Ba6N3Br2Cl (P-3m1) by r2SCAN+rVV10 → electron band mass 0.60 m₀
GaPdLiF6 (P-31c) by r²SCAN → electron band mass 31.00 m₀